When InAuSb2 (space group P3m1) is calculated with RPBE+D3 (remark: doubtful: it includes the strain energy of another functional's geometry), the E_form is 0.15 eV per atom.

We ran r2SCAN meta-GGA on O₆PbSrTi₂ (space group P4mm, No. 99) (remark: doubtful: it includes the strain energy of another functional's geometry) and found that its E_form is -2.97 eV per atom.

We ran DFT-LDA on Cd₅PbS₂Se₄ (space group Cm, No. 8) (remark: doubtful: it includes the strain energy of another functional's geometry) and found that its E_form is -0.51 eV per atom.

When AlLuO₈Ta₂ (space group P2, No. 3) is calculated with DFT (PBE), the E_form is -3.15 eV per atom.

We ran DFT-LDA on Al₂Ga₅InN₈ (space group I4̄m2, No. 119) (remark: doubtful: it includes the strain energy of another functional's geometry) and found that its E_form is -0.85 eV per atom.

We ran r2SCAN+D3(BJ) on ordered GaP₀.₆Sb₀.₄ (space group R3m, No. 160) (remark: doubtful: it includes the strain energy of another functional's geometry) and found that its E_form is -0.31 eV per atom.

We ran DFT (PBEsol) on FeNiW₆ (space group Pm3̄, No. 200) (remark: doubtful: it includes the strain energy of another functional's geometry) and found that its E_form is 0.13 eV per atom.

We ran PBE+D3(BJ) on MoSeTe (space group P6̄m2, No. 187) and found that its E_form is -0.45 eV per atom.

We ran revTPSS on Sc2InAlN4 (space group P2/m) (remark: doubtful: it includes the strain energy of another functional's geometry) and found that its E_form is -1.15 eV per atom.

When AgSbSe₂ (space group R3̄m, No. 166) is calculated with PET-MAD-S 1.6 (machine-learned potential), the E_form is -0.21 eV per atom. Measurements on AgSbSe2 (Fm-3m) find a formation enthalpy of -91 kJ/mol, or -0.236 eV/atom (298 K, EMF).

When Ge₂PdSi₂Zr (space group C2, No. 5) is calculated with DFT (PBEsol), the E_form is -0.30 eV per atom.

When CoNi₃Si₂ (space group Pmc2₁, No. 26) is calculated with SCAN (remark: doubtful: it includes the strain energy of another functional's geometry), the E_form is -0.53 eV per atom.

We ran DFT (PBEsol) on Mo2CoNi (space group Pmmm) and found that its E_form is -0.01 eV per atom.

We ran DFT (PBEsol) on InO₄ScZn (space group R3m, No. 160) and found that its E_form is -2.26 eV per atom.

When ordered ZnSe₀.₅Te₀.₅ (space group Pmmm, No. 47) is calculated with DFT (PBE), the E_form is -0.25 eV per atom.

When Al₃As₃InSb (space group R3m, No. 160) is calculated with MACE-MPA-0 (machine-learned potential), the E_form is -0.31 eV per atom.

We ran PBE+D3(BJ) on AgSe2NbO7 (space group Cmcm) and found that its E_form is -1.32 eV per atom.

We ran DFT (PBEsol) on AlAs₄GaIn₂ (space group Cm, No. 8) and found that its E_form is -0.26 eV per atom.

We ran SCAN on HfPtSi₂ (space group Pmmm, No. 47) (remark: doubtful: it includes the strain energy of another functional's geometry) and found that its E_form is -0.61 eV per atom.

We ran revTPSS on Mg14ZnAl (space group Amm2) (remark: doubtful: it includes the strain energy of another functional's geometry) and found that its E_form is 0.01 eV per atom.

We ran PET-OMat-S (machine-learned potential) on AuGa₄ (space group Ccce, No. 68) and found that its E_form is -0.11 eV per atom.

We ran DFT-LDA on Ba₂F₃N₃Rh₂ (space group Fmm2, No. 42) (remark: doubtful: it includes the strain energy of another functional's geometry) and found that its E_form is -1.38 eV per atom.

We ran WC on ScCuS2 (space group P3m1) and found that its E_form is -1.45 eV per atom.

We ran DFT (PBEsol) on CdCoS₂ (space group R3m, No. 160) and found that its E_form is -0.31 eV per atom.